Simulation summary

Within LDA, a (100)-oriented surface of hafnium vanadium oxide HfVO₄ (Pmmm) (7.7 Å film) is found to have a D(E) averaged from about 0.2 eV below to about 0.2 eV above EF of 0.435 states/eV per atom, a spin polarization near the Fermi level of 75.15 % and a maximum local spin moment of 1.003 Bohr magnetons. Within r²SCAN, a (010)-oriented surface of Sc₅As₄Se (Immm) (8.1 Å film) is found to have a D(E) averaged from about 0.2 eV below to about 0.2 eV above EF of 0.266 states/eV per atom.